First-principles data

1. KNH$_{2}$SO$_{3}$ (space group Pbcm): r2SCAN quadrupole coupling size (N) 4.24 MHz, highest NQR line (N) 3.57 MHz, field gradient Vzz (H) 3.31 ×10²¹ V/m², field gradient's asymmetry (H) 0.13, quadrupole coupling size (H) 0.229 MHz, highest NQR line (H) 0.179 MHz
2. PuAcPbO$_{6}$ (space group P-31c): r²SCAN+U quadrupole coupling size (O) 3.20 MHz, highest NQR line (O) 0.956 MHz
3. Ag2CdCl4 (space group I-42m): r²SCAN+rVV10 quadrupole coupling size (Cl) 15.1 MHz, highest NQR line (Cl) 7.87 MHz
4. Ti2CrPtN (space group P4/mmm): r2SCAN quadrupole coupling size (Cr) 17.0 MHz, highest NQR line (Cr) 8.52 MHz, field gradient Vzz (N) 1.36 ×10²¹ V/m², field gradient's asymmetry (N) 0.25, quadrupole coupling size (N) 0.671 MHz, highest NQR line (N) 0.544 MHz
5. Ru$_{3}$Ta (space group P6$_{3}$/mmc): r2SCAN quadrupole coupling size (Ru) 25.8 MHz, highest NQR line (Ru) 7.46 MHz
6. perovskite CoKF$_{3}$: r²SCAN+U quadrupole coupling size (Co) 99.2 MHz, highest NQR line (Co) 21.3 MHz, field gradient Vzz (F) 8.84 ×10²¹ V/m², field gradient's asymmetry (F) 0.17
7. InScS$_{2}$ (space group P6$_{3}$/mmc): r2SCAN quadrupole coupling size (In) 54.6 MHz, highest NQR line (In) 9.10 MHz, field gradient Vzz (S) 1.68 ×10²¹ V/m², field gradient's asymmetry (S) 0.00, quadrupole coupling size (S) 2.81 MHz, highest NQR line (S) 1.41 MHz
8. Sc$_{6}$Sb$_{2}$AsSe$_{3}$ (space group C2/m): r2SCAN quadrupole coupling size (As) 8.59 MHz, highest NQR line (As) 4.59 MHz
9. ZnNiMg$_{2}$ (space group Imm2): r2SCAN quadrupole coupling size (Zn) 7.77 MHz, highest NQR line (Zn) 2.32 MHz
10. CuPdBaSb$_{2}$ (space group P4/nmm): r2SCAN quadrupole coupling size (Pd) 58.8 MHz, highest NQR line (Pd) 17.6 MHz, field gradient Vzz (Cu) -0.19 ×10²¹ V/m², field gradient's asymmetry (Cu) 0.00, quadrupole coupling size (Cu) 1.01 MHz, highest NQR line (Cu) 0.504 MHz
11. Sn$_{2}$In$_{2}$Ba$_{2}$As (space group C2/m): r2SCAN quadrupole coupling size (As) 151 MHz, highest NQR line (As) 75.5 MHz
12. MnSbSe$_{2}$I (space group C2/m): r²SCAN+rVV10 quadrupole coupling size (I) 272 MHz, highest NQR line (I) 81.5 MHz
13. Zn$_{2}$PdMgSc$_{4}$ (space group R-3m): r2SCAN quadrupole coupling size (Pd) 84.5 MHz, highest NQR line (Pd) 25.4 MHz, field gradient Vzz (Zn) 1.40 ×10²¹ V/m², field gradient's asymmetry (Zn) 0.00, quadrupole coupling size (Zn) 4.14 MHz, highest NQR line (Zn) 1.24 MHz
14. Ga$_{2}$CaBa$_{2}$ (space group R-3m): r2SCAN quadrupole coupling size (Ca) 0.391 MHz, highest NQR line (Ca) 0.084 MHz, field gradient Vzz (Ga) -5.59 ×10²¹ V/m², field gradient's asymmetry (Ga) 0.00, quadrupole coupling size (Ga) 23.1 MHz, highest NQR line (Ga) 11.5 MHz
15. BaHBr (space group P4/nmm): r²SCAN+rVV10 quadrupole coupling size (H) 0.0018 MHz, highest NQR line (H) 0.0013 MHz, field gradient Vzz (Br) -0.96 ×10²¹ V/m², field gradient's asymmetry (Br) 0.00, quadrupole coupling size (Br) 7.18 MHz, highest NQR line (Br) 3.59 MHz
16. Co$_{2}$HfSi$_{2}$ (space group I4/mmm): r2SCAN quadrupole coupling size (Co) 5.92 MHz, highest NQR line (Co) 1.27 MHz, field gradient Vzz (Si) 0.91 ×10²¹ V/m², field gradient's asymmetry (Si) 0.00
17. C$_{12}$H$_{10}$O$_{2}$S$_{2}$ (space group P2$_{1}$/c): r²SCAN+rVV10 quadrupole coupling size (S) 26.9 MHz, highest NQR line (S) 13.7 MHz
18. PuSrBr$_{6}$ (space group R-3): r²SCAN+U quadrupole coupling size (Br) 106 MHz, highest NQR line (Br) 53.6 MHz
19. Zn$_{2}$NbHf$_{2}$ (space group C2/m): r2SCAN quadrupole coupling size (Nb) 86.6 MHz, highest NQR line (Nb) 14.4 MHz, field gradient Vzz (Zn) 4.90 ×10²¹ V/m², field gradient's asymmetry (Zn) 0.56, quadrupole coupling size (Zn) 14.5 MHz, highest NQR line (Zn) 4.12 MHz
20. Sc$_{2}$LaO$_{4}$ (space group Cmcm): r2SCAN quadrupole coupling size (Sc) 13.3 MHz, highest NQR line (Sc) 2.77 MHz
21. MnCuIO$_{6}$ (space group P4$_{2}$nm): r2SCAN quadrupole coupling size (Mn) 29.5 MHz, highest NQR line (Mn) 8.16 MHz, field gradient Vzz (I) 6.96 ×10²¹ V/m², field gradient's asymmetry (I) 0.15, quadrupole coupling size (I) 116 MHz, highest NQR line (I) 34.6 MHz
22. BiB$_{3}$F$_{12}$ (space group P6$_{3}$/m): r2SCAN quadrupole coupling size (B) 1.13 MHz, highest NQR line (B) 0.566 MHz
23. BiBa$_{6}$Sb$_{2}$Br$_{3}$ (space group C2/m): r²SCAN+rVV10 quadrupole coupling size (Sb) 79.3 MHz, highest NQR line (Sb) 23.8 MHz
24. GaAs (space group P4$_{2}$/mnm): r²SCAN+rVV10 quadrupole coupling size (As) 1.90 MHz, highest NQR line (As) 0.952 MHz